aqueous cleavage of the Si-Si bond of Si(OSiH3)(SiH3)2-SiH3 (a cluster model of silicon under its native oxide) by F⁻, microsolvated by 3 extra waters, 1 mol/L etchant, associative route by r2SCAN-D4/SMD//B3LYP-D4 (remark: this method missed its lab check) → Gibbs energy of activation at 25 °C taken as the largest increase from the reactants or any preceding minimum 84.8 kJ/mol, log10 of the reaction rate per bond in 1/s from the Eyring equation at 25 °C with 1 M etchant -2.1
gaseous HfCl2(NH2)⁻, anion of: amidodichlorohafnium by ωB97M-V//ωB97X-D3(BJ) → spin multiplicity of the ground state 1
a-InGaZnO (In:Ga:Zn = 3:2:1), O atom (bonded to 1 In, 1 Ga and 2 Zn at 1.94 to 2.17 Å), pristine, quenched model 1 by r2SCAN with semicore states (remark: such values missed their lab check; a learned potential made the glass; the sign means little, as η is near 1) → nuclear quadrupole coupling constant C_Q of ¹⁷O 3.49 MHz
a-InGaZnO4, O atom (neighbours Ga at 1.83 Å (which has 4 O), Zn at 1.97 Å (4 O), Zn at 2.04 Å (4 O), In at 2.41 Å (5 O); 2.52 Å from the defect) at interstitial H (charge -1; as H on metal; nearest metals In at 1.9 Å, Zn at 2.1 Å, Ga at 2.1 Å, Zn at 2.3 Å and In at 3.1 Å) by DFT (r2SCAN) (remark: such values missed their lab check; a learned potential made the glass; usually not the lowest form at this charge) → nuclear quadrupole coupling constant C_Q of ¹⁷O -3.24 MHz, quadrupolar asymmetry parameter η_Q 0.80
NiSi (Pnma), vacancy-mediated migration of Na, Si sublattice, paired with V_Si, lattice parameters b < a < c by RPBE on r2SCAN geometries (remark: not checked against measurements) → solute–vacancy binding enthalpy at 0 K (positive when the pair is bound) 0.01 eV
diamond cubic Si, Cl–Bi defect pair (Cl_{i}–Bi_{Si}), defect charge of 0 by DFT (r2SCAN) (remark: such values missed their lab check; one k-point can split like atoms by about 0.3 eV; the frozen core may make Si's shifts 10 to 20% too large) → Si 2p binding energy shift relative to defect-free bulk in the initial-state approximation (single atom 2.6 Å from the defect centre) -0.14 eV, Si 2p core-electron binding energy shift ΔCEBE referenced to defect-free bulk (initial-state model, mean of 2 atoms at a distance of 2.8 Å from the defect centre) -0.10 eV, Si 2p binding energy shift relative to defect-free bulk in the initial-state approximation (single atom 3.2 Å from the defect centre) 0.41 eV, Si 2p binding energy shift relative to defect-free bulk in the initial-state approximation (single atom 3.9 Å from the defect centre) 0.00 eV, Si 2p core-electron binding energy shift ΔCEBE referenced to defect-free bulk (initial-state model, mean of 2 atoms at a distance of 4.0 Å from the defect centre) 0.06 eV, Si 2p core-electron binding energy shift ΔCEBE referenced to defect-free bulk (initial-state model, mean of 2 atoms at a distance of 4.1 Å from the defect centre) 0.00 eV
MoSi2 (I4/mmm), Ru on Si's site by RPBE + defect scattering theory (remark: not checked against measurements; only the initial slope, as a whole at.% may add far less) → Δρ_0,avg/c in the dilute limit 93.3 μΩ cm per at.%
BN (F-43m), La on B's site by DD-RSH-CAM (remark: not converged with the cell's size) → full width at half maximum of the emission band at 300 K for electron capture at charge +1 0.60 eV
monoclinic HfO2, H–F defect pair (H_{i}–F_{O}), charge +1, spin 1/2, on the O site with 3 Hf at a mean 2.08 Å, about C1 symmetry, nucleus: Hf with 7 O at 2.05 to 2.27 Å, 5.66 Å from the atom with the most spin by r2SCAN on HSE06 geometries (remark: this charge is never the stable one) → spin density integrated over the atom's Voronoi cell 0.011 electrons
CH2CH_ads on iridium (211) by rev-vdW-DF2 (remark: this method missed its lab check) → E_form using CH4 gas and H2 gas as references 0.74 eV
clean (111) surface of aluminum, C atom (in CO; bonded to O, and to Al of the surface) of the adsorbed product of the step Ru(dmbd)(CO)3 → Ru(dmbd)(CO)2* + CO* (dmbd = 2,3-dimethylbutadiene), areal coverage of 0.91 per square nanometer by r2SCAN ΔSCF on r2SCAN+rVV10 geometries (remark: not checked against measurements; the product may have lower forms) → shift in carbon 1s binding energy, after adding the work function of the surface without adsorbates, from that of carbon bonded to oxygen and ruthenium in Ru(dmbd)(CO)3 vapor -3.21 eV, initial-state part of the C 1s shift (relative to C bonded to O and Ru in gaseous Ru(dmbd)(CO)3, after adding the adsorbate-free surface's work function) 0.30 eV, final-state (screening) part of the C 1s shift (relative to C bonded to O and Ru in gaseous Ru(dmbd)(CO)3, after adding the adsorbate-free surface's work function) -3.51 eV
a free-standing (111) film of 5 cation layers cut from monoclinic (P21/c) ZrO2, with 4 H2O taken up on each face per 49 Å² cell by PBEsol on r2SCAN+rVV10 geometries (remark: not checked against measurements; sensitive to the arrangement of H) → vacuum-level difference ΔE_vac between the two sides (absolute value) 0.00 eV
P2O5-SiO2 glass with an atomic ratio Si:P of 8:1 (model composition Si32P4O74), reaction Si-O + HF → Si-F + H-O of one molecule with one Si-O bond, attack on Si bonded to 4 O, cleaving one typical 1.61 Å bond to O that bridges 2 Si at 162° by r2SCAN+rVV10 (remark: the glass is a bond-switching model) → change in zero-point energy on forming the prereaction complex from the gas-phase molecule and the empty glass 0.07 eV, zero-point contribution to the energy of reaction (referenced to the isolated molecule and pristine glass) 0.11 eV
Mo at the (11-21)[1-100] symmetric tilt grain boundary in hcp Ru, one solute atom per 0.84 nm² by DFT (r2SCAN) (remark: not checked against measurements; the host has moments that may be an artifact) → surface segregation energy from a substitutional site in bulk Ru, solute at its most stable site on either fracture surface (negative if bound) -0.29 eV
NH2NH adsorbed on Mo(110) precovered with 5.3 Cl per nm², 1.12 nm² cell by r2SCAN+rVV10//rev-vdW-DF2 (remark: the same calculation in rev-vdW-DF2 missed its lab check on clean surfaces; the layer rearranges into a higher form than its reference, and a lower one may exist) → E_form using NH3 gas and H2 gas as references 0.21 eV, adsorption energy penalty vs. the clean surface (positive = weaker binding) 0.56 eV
TiAl3 (I4/mmm), Mo replacing Ti (MoTi), rich conditions defined by equilibrium with the elemental solids or by vacancy formation energies falling to zero, other intermetallic or compound phases disregarded by RPBE on r2SCAN geometries (remark: not checked against measurements) → Mo impurity formation energy in the Ti-rich limit, referenced to bulk Mo 0.17 eV, Mo impurity formation energy in the Al-rich limit, referenced to bulk Mo -1.38 eV